{"compound": "Ba (110) in contact with ThO₂ (111)", "method": "r²SCAN+rVV10", "remark": "this method failed a lab check: a work of adhesion's change between two substrates", "work of interfacial separation per unit area [J/m²]": 0.61, "work of adhesion (capped at twice the metal surface energy) [J/m²]": 0.61, "Young contact angle θ_Y [deg]": 58}
{"compound": "Nb₃Te₄ (101̄0)/K₂Pt (110) junction", "method": "r²SCAN+rVV10", "remark": "this method failed a lab check: work of separation", "interface separation energy [J/m²]": 0.98}
{"compound": "Ni (001) in contact with Ta-terminated ε-TaN-type TaN (0001)", "method": "r²SCAN+rVV10", "work of interfacial separation per unit area [J/m²]": 5.65, "work of adhesion (capped at twice the metal surface energy) [J/m²]": 5.65, "Young contact angle θ_Y [deg]": 20, "interface distance d_int [Å]": 1.82}
{"compound": "TiO₂ (101) [I4₁/amd]/cubic GaN (110) junction", "method": "r²SCAN+rVV10", "interface separation energy [J/m²]": 0.83, "shortest distance across the interface [Å]": 1.92, "interfacial dipole [eV]": 0.11}
{"compound": "In(101) on Ni2Si(101) (Co2Si structure)", "method": "r²SCAN+rVV10", "work of interfacial separation per unit area [J/m²]": 2.13, "work of adhesion (capped at twice the metal surface energy) [J/m²]": 1.03, "Young contact angle θ_Y [deg]": 0, "interface distance d_int [Å]": 1.93}
{"compound": "Cu (001) in contact with Nb₂C (011̄1)", "method": "r²SCAN+rVV10", "work of interfacial separation per unit area [J/m²]": 3.36, "work of adhesion (capped at twice the metal surface energy) [J/m²]": 3.36, "Young contact angle θ_Y [deg]": 49, "interface distance d_int [Å]": 1.99}
{"compound": "Fm-3m Pt(110) on F-43m AlAs(110)", "method": "r²SCAN+rVV10", "remark": "this method failed a lab check: work of separation", "interface separation energy [J/m²]": 3.13}
{"compound": "Cmcm Sr2Ta2O7(010) on P63/mmc InGaO3(11-20)", "method": "r²SCAN+rVV10", "interface separation energy [J/m²]": 1.03, "shortest distance across the interface [Å]": 2.18, "interfacial dipole [eV]": -0.28}